First-principles data

formula, space group, functional, result
Ag1 Co1, "P-6m2, hexagonal", DFT (PBEsol), average v_F 2.991 10⁵ m/s; highest spin moment of any atom 1.763 Bohr magnetons
Ag1 In1 Sn1, "Amm2, orthorhombic", DFT (r2SCAN), average v_F 11.58 10⁵ m/s